{"compound": "CF₂ adsorbed on the fluorinated m-ZrO₂(1̄11) surface with a surface F density of 18.0 nm⁻²", "system": "coverage 0.75 per nm², intact", "method": "ωB97M-V//r2SCAN+rVV10", "remark": "not checked against measurements; the surface is metastable, as it has a lower form", "Ead (negative values indicate attraction to the surface) [eV]": -0.87}
{"compound": "amorphous InGaZnO4", "system": "O atom (of a hydroxyl; neighbours Zn at 2.05 Å (which has 4 O), Zn at 2.09 Å (5 O), In at 2.28 Å (6 O); H at 0.971 Å; 0.97 Å from the defect) at interstitial H (charge +1; as a hydroxyl; nearest metals Zn at 2.3 Å, Zn at 2.3 Å, Zn at 2.5 Å, In at 2.6 Å and Ga at 2.9 Å), 1 eV broadening, energy scale calibrated to ZnO's measured peak", "method": "r2SCAN with a full core hole", "remark": "such values missed their lab check; a learned potential made the glass", "O K-edge XANES onset energy at σ = 0.25 Mb [eV]": 533.69, "O K-edge XAS centroid (528–548 eV) [eV]": 539.08, "O K-edge XANES peak energy (peak 1 of 2) [eV]": 536.1, "O K-edge NEXAFS peak energy (2nd peak out of 2) [eV]": 543.6}
{"compound": "Zn substituting for Ni at the Σ3 (112)[1-10] symmetric tilt grain boundary in CsCl-type NiAl", "system": "substituting on the most compressed Ni site, one solute atom per 0.80 nm²", "method": "DFT-r2SCAN", "remark": "not checked against measurements", "bulk-to-segregation-site energy difference for the solute, substitutional in bulk NiAl as reference (negative = exothermic segregation) [eV]": 0.13}
{"compound": "beta1-NiZn", "method": "DFT-PBEsol", "remark": "not checked against measurements", "combined area of the spin-up and spin-down Fermi surfaces [Å⁻²]": 31.9, "average carrier speed at the Fermi level [×10⁵ m/s]": 8.04, "electronic density of states at the Fermi energy, N(EF) [states/(eV atom)]": 0.286}
{"compound": "decomposition of surface-bound SiClI to SiI* and Cl* on Ru/Si-terminated CsCl-type RuSi (110)", "method": "harmonic transition-state theory on optB88-vdW//rev-vdW-DF2", "remark": "the same calculation in rev-vdW-DF2 missed its lab check on barriers", "log10(k1/s⁻¹), forward step, T = 200 °C": 6.7, "log10(k1/s⁻¹), forward step, T = 300 °C": 7.7, "log10(k1/s⁻¹), forward step, T = 400 °C": 8.4, "log10 of the reverse rate coefficient in s⁻¹ per surface site at 300 °C, for unit coverages of the reacting species": 11.5}
{"compound": "one Au atom on unsupported monolayer 1H-MoS₂ with a 21.8° tilt boundary of pentagon-heptagon pairs, S-S bonded", "method": "HSE06+rVV10 on r2SCAN+rVV10 geometries", "remark": "not checked against measurements", "barrier to cross the sheet from its most stable binding site [eV]": 1.14}
{"compound": "polar orthorhombic (Pca21) ZrO2 with La on 6.25% of the cation sites and H on 3.12% of the anion sites", "system": "stress-free, one quasi-random Zr30La2O62H2 cell", "method": "DFT-HSE06", "remark": "not checked against measurements", "unit-cell parameter a [angstrom]": 5.295, "unit-cell parameter b [angstrom]": 5.087, "unit-cell edge c [angstrom]": 5.121}
{"compound": "CH₃CCH(ads) → CH₃CC(ads) + H(ads) on the Mo(321) surface", "method": "RPBE//rev-vdW-DF2", "activation energy (Ea) relative to the adsorbed reactant state [eV]": 0.91, "apparent activation energy relative to the gas-phase reactant [eV]": -1.92}
{"compound": "Si(111), with one F on each top Si atom", "system": "etch step (*Si)3SiF + NH3(g) → (*Si)3Si(NH2) + HF(g) (NH3 replacing F), 1.15 nm² cell", "method": "rev-vdW-DF2//r2SCAN+rVV10", "remark": "not checked against measurements", "energy of adsorption before reaction (negative = favourable) [eV]": -0.40, "energy of reaction for infinitely separated reactants and products [eV]": 0.46, "reaction energy ΔEr (free reactants to adsorbed products, desorption excluded) [eV]": 0.12, "E_des of the gaseous product [eV]": 0.34}
{"compound": "gas-phase ion-pair formation e⁻ + TiPhCl3 → TiCl3⁻ + Ph⁺ + e⁻", "method": "r2SCAN-D4//ωB97X-D3(BJ)", "remark": "not checked against measurements", "reaction threshold energy from thermochemistry at 0 K [eV]": 9.11}
{"compound": "amorphous HfF₄", "system": "reaction Hf* + NH3(g) → Hf(NH3)* at a top Hf atom (originally bonded to 6 F), 1.39 nm² cell", "method": "r2SCAN+rVV10", "remark": "not checked against measurements; one site of one small amorphous model", "reaction energy of the ligand's uptake [eV]": -1.75}
{"compound": "CHCHC* → C₂H₂* + C* step on the Al-terminated (001) facet of θ-CuAl₂", "method": "harmonic transition-state theory on optB88-vdW//rev-vdW-DF2", "remark": "the same calculation in rev-vdW-DF2 missed its lab check on barriers", "log10(k1/s⁻¹), forward step, T = 200 °C": 0.8, "log10(k1/s⁻¹), forward step, T = 300 °C": 2.8, "log10(k1/s⁻¹), forward step, T = 400 °C": 4.3, "log10 of the reverse rate coefficient in s⁻¹ per surface site at 300 °C, for unit coverages of the reacting species": 6.9}
{"compound": "3C-SiC", "space_group": "F4̄3m, cubic", "system": "diffusion of interstitial Li, path: the lowest for long-range travel, charge +1", "method": "DFT-HSE06", "remark": "not checked against measurements", "activation energy for migration [eV]": 2.02, "migration volume (positive if pressure raises the barrier) [Å3]": 1.5, "rate of change of the diffusion barrier with equibiaxial tensile strain in the (001) plane [meV/%]": -30, "smallest signed change in migration barrier per unit tensile strain over all orientations, uniaxial stress along [110] [meV/%]": -46, "maximum strain derivative of the migration barrier over orientations, uniaxial stress along [110] (tensile strain positive) [meV/%]": 14}
{"compound": "cubic AlAs", "space_group": "F4̄3m, cubic", "system": "glide on (111) with slip vector 1/2[11̄0], in the glide set", "method": "LDA on r2SCAN geometries", "remark": "not checked against measurements", "unstable stacking-fault energy, also relaxed sideways [mJ/m²]": 1336}
{"compound": "bare m-HfO₂(1̄11) surface", "system": "surface Hf atom (bonded to 6 O, and to N of the adsorbate; 0.8 Å below the adsorbate-free surface's top heavy atom) beside intact adsorbed SiMe3(NMe2), coverage 0.76 per nm²", "method": "HSE06 ΔSCF on r2SCAN+rVV10 geometries", "remark": "its lab check passed, but had no case like this; its calibration, in a metal, may not carry over; less sure for a transition metal in a compound", "Hf 4f7/2 core-level binding energy (CLBE, from the surface's pre-adsorption vacuum level, aligned to one measured peak) [eV]": 21.44}
{"compound": "dissociation of CoF(CO)₂⁺ into CoF(CO) and CO⁺ in the gas phase", "method": "ωB97M-V//ωB97X-D3(BJ)", "remark": "not checked against measurements", "reaction energy for dissociation at 0 K [eV]": 6.69}